First-principles data

Sc4RuCu2In (R-3m, No. 166) was studied in r2SCAN, where its Cu NQCC (absolute value) equals 3.49 MHz, its highest NQR transition frequency for Cu equals 1.75 MHz, its indium electric field gradient (Vzz) equals -3.65 ×10²¹ V/m², its quadrupole asymmetry parameter for indium equals 0.00, its In NQCC (absolute value) equals 68.2 MHz and its highest NQR transition frequency for In equals 11.4 MHz.
LaMgCuSi2 (I-4m2, No. 119) was studied in r2SCAN, where its Mg NQCC (absolute value) equals 4.02 MHz, its highest NQR transition frequency for Mg equals 1.21 MHz, its copper electric field gradient (Vzz) equals -0.73 ×10²¹ V/m², its quadrupole asymmetry parameter for copper equals 0.00, its Cu NQCC (absolute value) equals 3.87 MHz and its highest NQR transition frequency for Cu equals 1.94 MHz.
Within r2SCAN, Mg2Co2Ga (P4/mbm, No. 127) is found to have a Co NQCC (absolute value) of 54.9 MHz, a highest NQR transition frequency for Co of 11.7 MHz, a gallium electric field gradient (Vzz) of 11.7 ×10²¹ V/m², a quadrupole asymmetry parameter for gallium of 0.00, a Ga NQCC (absolute value) of 48.6 MHz and a highest NQR transition frequency for Ga of 24.3 MHz.
Within r2SCAN, Sc4RuPd2Sn (R-3m, No. 166) is found to have a Pd NQCC (absolute value) of 22.0 MHz, a highest NQR transition frequency for Pd of 6.61 MHz, a tin electric field gradient (Vzz) of -0.09 ×10²¹ V/m² and a quadrupole asymmetry parameter for tin of 0.00.
Within r2SCAN, La2CoRu2 (Immm) is found to have a Co NQCC (absolute value) of 43.1 MHz, a highest NQR transition frequency for Co of 9.23 MHz, a ruthenium electric field gradient (Vzz) of -11.0 ×10²¹ V/m², a quadrupole asymmetry parameter for ruthenium of 0.39, a Ru NQCC (absolute value) of 122 MHz and a highest NQR transition frequency for Ru of 35.5 MHz.
Within r2SCAN, Gd2Be2GeO7 (P-421m) is found to have a Be NQCC (absolute value) of 0.572 MHz, a highest NQR transition frequency for Be of 0.306 MHz, a germanium electric field gradient (Vzz) of 0.45 ×10²¹ V/m², a quadrupole asymmetry parameter for germanium of 0.00, a Ge NQCC (absolute value) of 2.12 MHz and a highest NQR transition frequency for Ge of 0.353 MHz.
Within r2SCAN, HfAlSi (Cmcm, No. 63) is found to have an Al NQCC (absolute value) of 4.66 MHz, a highest NQR transition frequency for Al of 1.38 MHz, a silicon electric field gradient (Vzz) of -1.69 ×10²¹ V/m² and a quadrupole asymmetry parameter for silicon of 0.06.
CrNb2O6 (C2/m, No. 12) was studied in r2SCAN+U, where its Nb NQCC (absolute value) equals 55.4 MHz and its highest NQR transition frequency for Nb equals 9.01 MHz.